* CaYAlO4 (space group I4mm): r2SCAN volume 11 Å³/atom